h-BN, defect pair of a nitrogen monovacancy and a beryllium atom occupying a boron lattice site, at the measured lattice, charge -1, spin 1/2, about C2v symmetry, nucleus: N with 3 B at 1.43 to 1.47 Å, 1.47 Å from the atom with the most spin, mean of 2 alike / DFT-HSE06 / ¹⁴N isotropic hyperfine coupling constant: -3.07 MHz / ¹⁴N anisotropic hyperfine constant b (A∥ = a + 2b): 0.20 MHz / e²Qq/h (¹⁴N): 0.51 MHz / EFG asymmetry parameter η: 0.86 / net unpaired spin inside the atomic Voronoi polyhedron: 0.006 electrons / s-orbital spin population in the atom's PAW sphere: -0.001 electrons
wurtzite AlN, nickel atom occupying an aluminum lattice site, charge +1, spin 1, about C3v symmetry, nucleus: N with 4 Al at 1.88 to 1.90 Å, 4.78 Å from the atom with the most spin, mean of 6 alike / PBEsol on HSE06 geometries (remark: may be spin-contaminated) / ¹⁴N isotropic hyperfine coupling constant: 0.68 MHz / ¹⁴N anisotropic hyperfine constant b (A∥ = a + 2b): 0.50 MHz / e²Qq/h (¹⁴N): 0.11 MHz / net unpaired spin inside the atomic Voronoi polyhedron: 0.017 electrons
Si$_2$N$_2$O (No. 36), defect pair of a nitrogen-on-oxygen antisite defect and a boron atom occupying a silicon lattice site, charge 0, spin 1, about C1 symmetry, nucleus: N with 1 B at 1.56 Å and 2 Si at 1.73 Å, 2.45 Å from the atom with the most spin / r2SCAN on HSE06 geometries (remark: in a test radical the isotropic part was over 25% off the all-electron value) / ¹⁴N isotropic hyperfine coupling constant: 9.90 MHz / ¹⁴N anisotropic hyperfine constant b (A∥ = a + 2b): 3.82 MHz
hexagonal La2O3 (P-3m1), N on O's site next to N on O's site, charge +1, spin 1/2, on the O site with 6 La at a mean 2.73 Å and the O site with 4 La at a mean 2.39 Å, about Cs symmetry, nucleus: N with 1 N at 1.36 Å and 3 La at 2.34 to 2.50 Å, part of the defect, 1.36 Å from the atom with the most spin / DFT-HSE06 (remark: this charge is never the stable one) / ¹⁴N isotropic hyperfine coupling constant: 9.04 MHz / ¹⁴N anisotropic hyperfine constant b (A∥ = a + 2b): 18.6 MHz / e²Qq/h (¹⁴N): -4.06 MHz / EFG asymmetry parameter η: 0.40 / net unpaired spin inside the atomic Voronoi polyhedron: 0.390 electrons / s-orbital spin population in the atom's PAW sphere: 0.008 electrons
beta-Si$_3$N$_4$ (No. 176), iridium atom occupying a silicon lattice site, charge 0, spin 1/2, about Cs symmetry, nucleus: N with 2 Si at 1.71 Å and 1 Ir at 1.86 Å, 1.86 Å from the atom with the most spin / r2SCAN on HSE06 geometries (remark: in a test radical the isotropic part was over 25% off the all-electron value) / ¹⁴N isotropic hyperfine coupling constant: 13.7 MHz / ¹⁴N anisotropic hyperfine constant b (A∥ = a + 2b): 5.36 MHz
wurtzite GaN (No. 186), defect pair of a lithium atom occupying a gallium lattice site and an indium atom occupying a gallium lattice site, charge 0, spin 1, about C1 symmetry, nucleus: N with 3 Ga at 1.94 to 1.95 Å and 1 Li at 2.24 Å, 3.55 Å from the atom with the most spin / DFT-HSE06 / ¹⁴N isotropic hyperfine coupling constant: 13.4 MHz / ¹⁴N anisotropic hyperfine constant b (A∥ = a + 2b): 17.3 MHz / e²Qq/h (¹⁴N): 4.12 MHz / EFG asymmetry parameter η: 0.05 / net unpaired spin inside the atomic Voronoi polyhedron: 0.743 electrons / s-orbital spin population in the atom's PAW sphere: 0.019 electrons
alpha-quartz SiO$_2$ (No. 154), defect pair of lithium in an interstitial position and a nitrogen atom occupying an oxygen lattice site, charge -1, spin 1/2, about C1 symmetry, nucleus: N with 2 Si at 1.62 to 1.63 Å and 1 Li at 1.89 Å, part of the defect, 4.43 Å from the atom with the most spin / r2SCAN on HSE06 geometries (remark: this charge is never the stable one; in a test radical the isotropic part was over 25% off the all-electron value) / ¹⁴N isotropic hyperfine coupling constant: 1.22 MHz / ¹⁴N anisotropic hyperfine constant b (A∥ = a + 2b): 0.10 MHz